First-principles data

According to DFT-r2SCAN, the Ni$_{2}$B(101) surface (No. 140) (top layer Ni, then B) has a work function of 4.89 eV.

According to DFT-r2SCAN, the (100) surface of CsHg (P-1) (ending in Cs over Cs and Hg) has a work function of 1.86 eV.